Computed values

r²SCAN+D3(BJ) run on HfZrTa2Te8 in P-3m1, I dopant on a Te site (I_Te) (site 1 of 4), 1 in 24 finished: density of states N(E) averaged over approximately EF ± 0.4 eV = 0.450 states/eV per atom
HSE06 run on La6P3As2Bi in C2/m, neutral Xe interstitial, 36-atom cell, from the pure elements (remark: doubtful: it includes the strain energy of another functional's geometry) finished: ΔEf = 5.41 eV
r²SCAN+rVV10 run on WMo2Se2Te4 in P-6m2, As dopant on a Te site (As_Te) (site 2 of 2), 1 in 16 finished: computed widest band gap in the vicinity of the Fermi level = 0.373 eV, computed HOMO-LUMO energy gap ΔEHL = 0.000 eV
r2SCAN run on Zr4ZnGa in P4/mcc finished: lattice constant a = 6.823 Å, cell parameter along the c axis = 5.213 Å
HSE06+D3(BJ) run on TaS2 in R-3m, Bi dopant on a S site (Bi_S) (site 1 of 2), 1 in 16 finished: density of states N(E) averaged over approximately EF ± 0.4 eV = 0.382 states/eV per atom
HSE06 run on Nb3Ir in Pm-3n, Rh substituting for Nb, 1 in 24 (remark: doubtful: it includes the strain energy of another functional's geometry) finished: substitution energy = 0.16 eV
HSEsol run on Mg3VRh4 in R-3m finished: density of states N(E) averaged over approximately EF ± 0.4 eV = 0.339 states/eV per atom
HSE12 run on Ba5Bi2O2(110) surface in C2/m, 10.3 Å film finished: EA = 2.49 eV